DFT results

Q: What does Meep, on r2SCAN with the gap of HSE06 give for KLaSiSe4 (P21)?
A: The WGP ER (λ = 193 nm) is 33.9 dB and the TM transmittance of the wire-grid polarizer at 193 nm is 24 %.